Calculated properties

When tetragonal La3Mg2In [P4/mmm] is calculated with DFT-r2SCAN, the DOS at the Fermi level is 1.16 per eV per atom.
When trigonal Cr3SCl7 [P3m1] is calculated with r2SCAN+U+rVV10, the electron band mass is 1.80 m0.
We ran DFT-r2SCAN on orthorhombic Sr3Al2SnSi [Imm2] and found that its stiffness matrix element C11 is 106 GPa, its stiffness matrix element C12 is 17.3 GPa, its stiffness matrix element C13 is 21.9 GPa, its stiffness matrix element C22 is 71.3 GPa, its stiffness matrix element C23 is 20.8 GPa and its stiffness matrix element C33 is 88.7 GPa.
When Pb(VO)2(PO4)2 [P21/c] is calculated with r2SCAN+U, the Pb-site V_zz is -9.08 ×10²¹ V/m² and the electric field gradient asymmetry η at the lead nucleus is 0.93.
We ran DFT-r2SCAN on trigonal PdAuSn2 [P-3m1] and found that its average QTAIM charge of Pd is -0.59 e, its average QTAIM charge of Au is -0.76 e and its average QTAIM charge of Sn is 0.67 e.
We ran DFT-r2SCAN on tetragonal Y2MgAu3Ga4 [P-4m2] and found that its heat of formation is -0.7 eV atom⁻¹.
When CaYInBr6 [P-31c] is calculated with r2SCAN+rVV10, the electron occupation of the 4d subshell per yttrium atom is 1.7, the electron occupation of the 5s subshell per indium atom is 2.0, the occupied In 5s band center relative to the valence band maximum is -2.26 eV, the electron occupation of the 5p subshell per indium atom is 0.8, the electron occupation of the 4p subshell per bromine atom is 5.5 and the occupied Br 4p band center relative to the valence band maximum is -2.55 eV.
When AgAuF3 [Pmmn] is calculated with DFT-r2SCAN, the electron effective mass m_e* along the c direction is 0.21 m0, the electron mass parallel to the b-axis is 1.6 m0 and the electron effective mass along a is 7.8 m0.
When cubic SrLaAl4 [F-43m] is calculated with DFT-r2SCAN, the stiffness matrix element C11 is 123 GPa, the stiffness matrix element C12 is 29.8 GPa and the stiffness matrix element C44 is 42.4 GPa.
We ran r2SCAN+rVV10 on tetragonal Ga2AsSe4 [P4/nnc] and found that its K/G is 1.31, its P-wave velocity V_P is 3.47 km s⁻¹, its S-wave velocity V_S is 2.14 km s⁻¹, its average acoustic velocity is 2.36 km s⁻¹, its θ_D is 241 K and its minimum lattice thermal conductivity is 0.51 W m⁻¹ K⁻¹.
We ran DFT-HSE06 on orthorhombic K3WO(SH)S3 [Pmn2_1] and found that its calculated minimum direct band gap is 3.27 eV, its calculated band-gap energy (incl. SOC) is 3.25 eV and its calculated direct band gap with SOC is 3.25 eV.
When Ba6MgZn5 [Cmmm] is calculated with DFT-r2SCAN, the Mg-site V_zz is -0.18 ×10²¹ V/m², the electric field gradient asymmetry η at the magnesium nucleus is 0.93, the Mg quadrupolar coupling magnitude is 0.885 MHz and the highest Mg NQR frequency is 0.237 MHz.
We ran DFT-r2SCAN on tetragonal BaCa4Cu2N4 [P4/ncc] and found that its N-site V_zz is -2.33 ×10²¹ V/m², its electric field gradient asymmetry η at the nitrogen nucleus is 0.64, its N quadrupolar coupling magnitude is 1.15 MHz and its highest N NQR frequency is 1.05 MHz.
When Sr6Bi2Ga12O27 [R3] is calculated with DFT-r2SCAN, the rigidity modulus is 39.3 GPa, the elastic modulus is 102 GPa, the Poisson ratio is 0.29, the crystallographic density D_x is 5.33 g cm⁻³, the inverse volume compressibility is 82.2 GPa and the universal anisotropy index A^U is 0.08.
When BaRh2SnGe [I4mm] is calculated with DFT-r2SCAN, the plasma frequency is 3.17 eV, the RMS Fermi velocity is 5.92 ×10⁵ m/s, the ρ_0λ product is 30.5 ×10⁻¹⁶ Ω m², the ω_p,min is 2.71 eV, the largest intraband plasma frequency is 3.93 eV and the product of bulk resistivity and mean free path (ρ_0λ) along the optimal axis is 24.1 ×10⁻¹⁶ Ω m².
We ran DFT-r2SCAN on orthorhombic La3InO6 [Cmc2_1] and found that its K/G is 2.63, its P-wave velocity V_P is 5.33 km s⁻¹, its S-wave velocity V_S is 2.68 km s⁻¹, its average acoustic velocity is 3.00 km s⁻¹, its θ_D is 351 K and its minimum lattice thermal conductivity is 0.92 W m⁻¹ K⁻¹.